First-principles data

r2SCAN+rVV10 gives one V atom on free-standing monolayer 1H-MoSe2 with a vacancy of one Mo and three of its Se neighbours (cut from the upper face) (where it lands from above) a Bader effective charge of V, positive for electron loss of 1.09 e, a μ_V (Hirshfeld) of 1.02 μB, a net spin magnetization of 1 μB, a d_min(V–Se) of 2.43 Å and a d_min(V–Mo) of 2.65 Å.

r2SCAN predicts that an extra V atom in amorphous Ni60Nb40 (relaxed from the largest voids, mean over sites) (remark: a learned potential made the glass) has a Bader partial charge of vanadium at rest, not at the saddle point of 0.68 e, a V Bader volume at the local minimum of 10.8 Å³, a magnetic moment of V at its equilibrium site of 0.6 μB and a d_min(V–X) at rest, X = any neighbouring atom of 2.31 Å.